DFT results

We ran r2SCAN+rVV10 on tetrakis(dimethylamido)hafnium adsorbed on a full inhibitor layer of hexafluoroacetylacetone (enol) (bound by Hhfac + OH* → C5HO2F6* + H2O; 2.5 per nm²) on amorphous HfO2 with 6.7 OH per 100 Å² of surface (1.19 nm² supercell) (remark: one patch of a glass that a learned potential made) and found that its shortest distance from the molecule's H to an inhibitor's F is 2.42 Å, its height of the precursor's Hf above the undisturbed layer's top heavy atom is 2.1 Å and its net Bader charge of the adsorbed molecule is 0.06 e. We ran r2SCAN+rVV10 on bis(ethylcyclopentadienyl)ruthenium adsorbed on a full inhibitor layer of hexafluoroacetylacetone (enol) (bound by Hhfac + NH2* → C5HO2F6* + NH3; 1.7 per nm²) on a-Si3N4 with 4.3 NH2/nm² and 4.3 NH/nm² (1.16 nm² supercell) (remark: one patch of a glass that a learned potential made; the slab has a lower form) and found that its shortest distance from the molecule's H to an inhibitor's F is 2.38 Å, its height of the precursor's Ru above the undisturbed layer's top heavy atom is 1.1 Å and its net Bader charge of the adsorbed molecule is 0.05 e.